Q: What does r2SCAN+rVV10 give for CuSiF6 (space group No. 163)?
A: The E_f is -2.8 eV per atom.

Q: What does rev-vdW-DF2 give for TaMo2Te6 (space group No. 12)?
A: The calculated energy band gap is 0.0 eV.

Task: estimate the rev-vdW-DF2 result for B2S2O9 (space group No. 5) (remark: doubtful).
Answer: hole conductivity effective mass (directional harmonic mean) 2.816 m0

Q: What does r²SCAN give for TlHgSbBr6 (space group P312)?
A: The volume is 36 Å3/atom.

Q: What does r²SCAN give for Hf4CO2N (space group No. 123)?
A: The density of states within about 0.4 eV of the Fermi energy is 0.338 states/eV per atom.

Task: estimate the WC result for Ca3HfSnO7 (space group No. 107).
Answer: electron band mass 0.43 m0

Q: What does AM05 give for ZrNi2In5 (space group No. 139) (+1% biaxial strain in the (001) plane)?
A: The density of states within about 0.2 eV of the Fermi energy is 0.380 states/eV per atom, the total energy per atom referenced to zero strain is 2.152 meV atom⁻¹ and the average in-plane normal stress (+ tensile, − compressive) is 1.628 GPa.

Task: estimate the PBEsol+DMFT result for MnFe3In4 (space group No. 123).
Answer: long-time d-shell moment in the paramagnet (maximum over sites) 3.181 μ_B and highest instantaneous on-site magnetic moment of the d electrons 3.400 μ_B

Task: estimate the r²SCAN result for Sn2SbTeSe3 (space group No. 5).
Answer: E_f -0.3 eV per atom

Task: estimate the r2SCAN+D3(BJ) result for C4H5BrN2O (space group No. 2) (at 2 GPa).
Answer: calculated energy band gap 3.8 eV

Q: What does r²SCAN give for InSbTe2 (space group No. 74)?
A: The volume is 31 Å3/atom.

Task: estimate the optB88-vdW result for Mg2Al2Te5 (space group No. 164) (remark: doubtful: it includes the strain energy of another functional's geometry).
Answer: E_f -0.7 eV per atom